When Ga2Se2S (Cm) is calculated with evGW0@r2SCAN, the computed VBM–CBM gap is 2.14 eV.